According to r2SCAN+rVV10, Sc2Nb3Ge3 (space group Amm2) has an electronic density of states near the Fermi level (within about 0.4 eV) of 0.493 states/eV per atom.
According to r2SCAN meta-GGA, Cu2AgAl3 (space group P4/mmm) has a calculated electronic band gap of 0.00 eV.